First-principles data

r2SCAN predicts that orthorhombic Pt$_3$Au [Pmmm, no. 47] has a mean density of states in a window of roughly ±0.2 eV centred on E$_F$ of 1.331 states/eV per atom and an avg. Fermi velocity v$_F$ of 3.168 10⁵ m/s.

OFR2 gives IrPt8 [I4/mmm] a mean density of states in a window of roughly ±0.2 eV centred on E$_F$ of 1.806 states/eV per atom.

PBEsol gives orthorhombic NbW$_3$Mo$_8$ (010) [Cmmm, no. 65] (t$_{film}$ = 9.4 Å) a mean density of states in a window of roughly ±0.2 eV centred on E$_F$ of 0.767 states/eV per atom.

LDA predicts that rhombohedral Sc$_4$Pt$_2$AuAg (11$\bar{2}$0) [R$\bar{3}$m, no. 166] (t$_{film}$ = 9.3 Å) has a mean density of states in a window of roughly ±0.2 eV centred on E$_F$ of 0.859 states/eV per atom.

PBEsol gives tetragonal TiNiAg (110) [I4mm, no. 107] (t$_{film}$ = 13.4 Å) a mean density of states in a window of roughly ±0.2 eV centred on E$_F$ of 0.607 states/eV per atom.

r2SCAN predicts that tetragonal Ba$_2$InO$_4$ (100) [I4/mmm, no. 139] (t$_{film}$ = 10.5 Å) has a mean density of states in a window of roughly ±0.2 eV centred on E$_F$ of 1.201 states/eV per atom.

v2-sregTM predicts that CsCl-type VTc (110) (t$_{film}$ = 10.6 Å) has a mean density of states in a window of roughly ±0.2 eV centred on E$_F$ of 0.710 states/eV per atom.

r2SCAN+D3(BJ) predicts that C54 titanium disilicide has a mean density of states in a window of roughly ±0.2 eV centred on E$_F$ of 0.338 states/eV per atom.

rVV10+SOC predicts that trigonal manganese disulfide [P$\bar{3}$m1, no. 164] has a mean density of states in a window of roughly ±0.2 eV centred on E$_F$ of 0.361 states/eV per atom, a max. atomic spin moment m$_s$ of 2.848 μB and a magnitude of the largest atomic orbital magnetic moment of 0.002 μB. Measurements on MnS2 (Pa-3) find an ordered moment of 5 μB (for Mn, 4.2 K).

r2SCAN gives monoclinic La$_4$Br$_5$Cl (010) [C2/m, no. 12] (t$_{film}$ = 8.0 Å) a mean density of states in a window of roughly ±0.2 eV centred on E$_F$ of 0.795 states/eV per atom.

rev-vdW-DF2 gives tetragonal CaNi$_2$Ga$_2$ [P4/nmm, no. 129] a mean density of states in a window of roughly ±0.2 eV centred on E$_F$ of 0.606 states/eV per atom.

r2SCAN gives tetragonal Sr$_2$Cu$_2$CoO$_2$S$_2$ (100) [I4/mmm, no. 139] (t$_{film}$ = 5.7 Å) a mean density of states in a window of roughly ±0.2 eV centred on E$_F$ of 0.155 states/eV per atom, a spin polarisation near the Fermi level of -31.92 % and a max. atomic spin moment m$_s$ of 2.497 μB.

HSE06 predicts that tetragonal PtNi$_4$Cu$_4$ (100) [I4/mmm, no. 139] (t$_{film}$ = 3.8 Å) has a mean density of states in a window of roughly ±0.2 eV centred on E$_F$ of 0.246 states/eV per atom and a max. atomic spin moment m$_s$ of 1.043 μB.

HISS gives orthorhombic YPt$_2$Ge (110) [Pnma, no. 62] (t$_{film}$ = 7.6 Å) a mean density of states in a window of roughly ±0.2 eV centred on E$_F$ of 0.323 states/eV per atom.

HISS gives the (100) surface of SrAg2SbAs [P4/nmm] (4.6 Å film) (remark: doubtful) a mean density of states in a window of roughly ±0.2 eV centred on E$_F$ of 0.363 states/eV per atom.

HSE06 gives hexagonal Ba$_2$LaAg$_6$ (10$\bar{1}$0) [P6/mmm, no. 191] (t$_{film}$ = 21.6 Å) (remark: doubtful) a mean density of states in a window of roughly ±0.2 eV centred on E$_F$ of 0.492 states/eV per atom.